First-principles data

BaLaPd2Sn4 in Amm2 by r2SCAN meta-GGA => shear modulus 29.4 GPa, Young's modulus 77.0 GPa, Poisson ratio 0.31, density 7.50 g/cm³, hydrostatic bulk modulus 66.8 GPa, universal anisotropy index 0.35
Y2Ag2Si3 in Cmcm by r2SCAN meta-GGA => shear modulus 61.6 GPa, Young's modulus 154 GPa, Poisson ratio 0.25, density 5.91 g/cm³, hydrostatic bulk modulus 103 GPa, universal anisotropy index 0.16
C6H8CdN10S2 in P2_1/c by r2SCAN+rVV10 => shear modulus 8.2 GPa, Young's modulus 21.5 GPa, Poisson ratio 0.31, density 2.14 g/cm³, hydrostatic bulk modulus 17.1 GPa, universal anisotropy index 1.6
SrLaInO4 in Pca2_1 by r2SCAN meta-GGA => shear modulus 46.1 GPa, Young's modulus 123 GPa, Poisson ratio 0.33, density 6.15 g/cm³, hydrostatic bulk modulus 118 GPa, universal anisotropy index 0.29